DFT results

formula	space group	method	r2SCAN k-linear spin-splitting coefficient at the VBM [eV Å]	valley splitting at the valence band maximum (r2SCAN) [meV]
Nb$_{3}$TeBr$_{7}$	P3m1	r2SCAN with spin-orbit coupling	0.05	0.000
PbHgZrS4	I-4	r2SCAN with spin-orbit coupling	0.09	0.000
defect chalcopyrite HgAl$_{2}$Te$_{4}$	-	r2SCAN with spin-orbit coupling	0.04	0.000
In$_{3}$NbTe$_{4}$	I$\bar{4}$3m	r2SCAN with spin-orbit coupling	0.54	0.000